When S₂TiV [P3̄1m, #162] is calculated with LDA, the density of states within about 0.4 eV of the Fermi level is 0.765 states/eV per atom.
When Ca₂In [Pnma, #62] (+2% biaxial strain in the (001) plane, other dimensions held) is calculated with optB88-vdW, the density of states within about 0.4 eV of the Fermi level is 0.826 states/eV per atom, the energy relative to the unstrained cell is 5.312 meV/atom and the mean in-plane stress, positive in tension is 1.278 GPa.
When Al₂Cu₁₂LiMg [Imm2, #44] (+1.6% biaxial strain in the (010) plane) is calculated with PBEsol, the density of states within about 0.4 eV of the Fermi level is 0.279 states/eV per atom, the energy relative to the unstrained cell is 5.126 meV/atom and the mean in-plane stress, positive in tension is 4.032 GPa.
When Ag₂As₄Ca₃Sn₂ [P3̄m1, #164] (+0.5% biaxial strain in the (0001) plane) is calculated with HSE06, the density of states within about 0.4 eV of the Fermi level is 0.088 states/eV per atom.
When TaHf7N4 [P3m1] (-1.6% biaxial strain in the (0001) plane) is calculated with HSE06, the density of states within about 0.4 eV of the Fermi level is 0.428 states/eV per atom, the energy relative to the unstrained cell is 11.20 meV/atom and the mean in-plane stress, positive in tension is -7.485 GPa.
When CGe₆Si₅ [Pm, #6] (at 3 GPa) is calculated with rMS-RPBEl, the density of states within about 0.4 eV of the Fermi level is 0.057 states/eV per atom.
When AgBa₆In₃Zn₂ [Immm, #71] is calculated with r2SCAN, the density of states within about 0.4 eV of the Fermi level is 0.783 states/eV per atom.
When ordered Ni₅Sn₀.₅Si₀.₅Se₂ [Cmmm, #65] (-2.4% uniaxial strain along [001], other dimensions held) is calculated with N12, the density of states within about 0.4 eV of the Fermi level is 0.577 states/eV per atom.
When AlHfN₆Zr₄ [C2/m, #12] (-1% biaxial strain in the (001) plane) is calculated with HISS, the density of states within about 0.4 eV of the Fermi level is 0.196 states/eV per atom.
We ran TASK on ordered Nb₀.₅Ta₀.₅S₁.₇₅Te₀.₂₅ [Pm, #6] and found that its density of states within about 0.4 eV of the Fermi level is 0.552 states/eV per atom.
When Ca₃Mo₂O₇ [I4/mmm, #139] (on the lattice of Ca3Mn2O7) is calculated with r2SCAN, the density of states within about 0.4 eV of the Fermi level is 0.331 states/eV per atom.
When Al₂B₅GaN₈ [P3m1, #156] is calculated with optB86b-vdW, the density of states within about 0.4 eV of the Fermi level is 0.089 states/eV per atom.
When V4SiSe8 [F-43m] is calculated with MS-B86bl, the density of states within about 0.4 eV of the Fermi level is 0.439 states/eV per atom, the spin polarisation near the Fermi level is 88.12 % and the largest spin moment on one atom is 1.976 μB.
When CuIn₄O₇ [C2/m, #12] (at 16 GPa) is calculated with LDA, the density of states within about 0.4 eV of the Fermi level is 0.063 states/eV per atom.
When Cu₉GeIn₂ [P4/mmm, #123] (+1% biaxial strain in the (110) plane) is calculated with HISS+SOC, the density of states within about 0.4 eV of the Fermi level is 0.246 states/eV per atom, the energy relative to the unstrained cell is 1.889 meV/atom and the mean in-plane stress, positive in tension is 2.057 GPa.
When Ga₇Pd₂Y₃ [R3̄m, #166] (on the lattice of Y3Pd2Al7) is calculated with PBEsol, the density of states within about 0.4 eV of the Fermi level is 0.448 states/eV per atom.
We ran SCAN on SSe₇Sn₃Ta [P3m1, #156] (+0.5% biaxial strain in the (0001) plane) and found that its density of states within about 0.4 eV of the Fermi level is 0.211 states/eV per atom.
When AuCu₂Pd₆Sn₃ [Pmmm, #47] (-2.25% biaxial strain in the (010) plane) is calculated with HSEsol+SOC, the density of states within about 0.4 eV of the Fermi level is 0.368 states/eV per atom.
We ran r2SCAN on MnPd4 [P-1] (+1% uniaxial strain along [010], other dimensions held) and found that its density of states within about 0.4 eV of the Fermi level is 0.983 states/eV per atom, its largest spin moment on one atom is 4.199 μB, its energy relative to the unstrained cell is 1.230 meV/atom and its uniaxial stress, positive in tension is 2.486 GPa.
When S₆Te₂W₃Zr [Imm2, #44] (+2% uniaxial strain along [001]) is calculated with r2SCAN+rVV10, the density of states within about 0.4 eV of the Fermi level is 0.362 states/eV per atom.
When Zr3TiSe4 [Fdd2] (-2.4% biaxial strain in the (100) plane) is calculated with PBEsol, the density of states within about 0.4 eV of the Fermi level is 0.464 states/eV per atom, the energy relative to the unstrained cell is 15.47 meV/atom and the mean in-plane stress, positive in tension is -5.617 GPa.
When CuAuLi8 [I41/a] (+0.5% biaxial strain in the (001) plane) is calculated with HSE06, the density of states within about 0.4 eV of the Fermi level is 0.323 states/eV per atom.
We ran r2SCAN on V5Ge3 [P63/mcm] (remark: doubtful) and found that its density of states within about 0.4 eV of the Fermi level is 0.693 states/eV per atom, its spin polarisation near the Fermi level is 13.65 % and its largest spin moment on one atom is 1.116 μB.
When Ga₁₂Hf [Fm3̄m, #225] is calculated with AM05, the density of states within about 0.4 eV of the Fermi level is 0.405 states/eV per atom.